We ran MS-B86bl on tetragonal CrCo<sub>2</sub>Ge in P4/mmm (pressure: 6 GPa) and found that its net magnetization is 1.00 μB/atom.

We ran PBEsol on MnAu5 in Amm2 and found that its net magnetization is 0.00 μB/atom.

We ran r²SCAN on triclinic CuMnCl<sub>3</sub>I in P1 and found that its net magnetization is 0.67 μB/atom.

We ran PBEsol+U on tetragonal CrHfF<sub>6</sub> in I4/mmm (opposite spins on successive (001) layers) and found that its net magnetization is 0.00 μB/atom.

When Y3MnAl3Si2 in P-62m is calculated with AM05, the net magnetization is 0.22 μB/atom.

When tetragonal barium iron tantalate (Ba<sub>2</sub>FeTaO<sub>6</sub>) in P4/mmm (biaxial ε<sub>∥</sub> = +0.8%, (001) plane) is calculated with PBEsol (remark: not the ground state), the net magnetization is 0.40 μB/atom.

When tetragonal Ru<sub>3</sub>CoPtNi in P4mm (using the Fe<sub>3</sub>CoPtNi cell parameters) is calculated with LDA, the net magnetization is 0.18 μB/atom.

We ran r²SCAN on rhombohedral NpNi<sub>2</sub> in R-3m ([0001] axis strained uniaxially by +1%) and found that its net magnetization is 0.00 μB/atom. When unstrained NpNi2 (cubic Laves phase (MgCu2 type), Fd-3m) is measured, the saturation moment per atom is 0.333 μB (magnetization).

When tetragonal Sc<sub>2</sub>CoPb in P4/mmm is calculated with r²SCAN (remark: doubtful: it relaxed to a cell whose proportions differ from the given one's by over 8%), the net magnetization is 0.30 μB/atom.

We ran LDA on trigonal Co<sub>2</sub>AgAl<sub>3</sub> in P3m1 (using the Co<sub>2</sub>CuAl<sub>3</sub> cell parameters) and found that its net magnetization is 0.46 μB/atom.

We ran BEEF-vdW on U3O8 in Cmmm (started as C222) and found that its net magnetization is 0.18 μB/atom.

When bcc Fe in Im-3m (-2.4% uniaxial strain along [111]) is calculated with TPSS, the net magnetization is 2.22 μB/atom. Experiment gives unstrained Fe (bcc, Im-3m) a saturation moment per atom of 2.219 μB.

When cubic Mn<sub>7</sub>Pb in Fm-3m is calculated with PBEsol (remark: doubtful), the net magnetization is 1.05 μB/atom.

We ran HSE06 on cubic Rb<sub>2</sub>MnFeC<sub>6</sub>N<sub>6</sub> in Fm-3m (using the Cs<sub>2</sub>MnFeC<sub>6</sub>N<sub>6</sub> cell parameters) (remark: doubtful: a control may not isolate what it is meant to, or may not be quite as described) and found that its net magnetization is 0.06 μB/atom.

When monoclinic KRuO<sub>3</sub> in P2<sub>1</sub>/c is calculated with optPBE-vdW, the net magnetization is 0.20 μB/atom.

We ran PBEsol on tetragonal FeNi<sub>9</sub>Cu<sub>2</sub> in P4/mmm and found that its net magnetization is 0.61 μB/atom.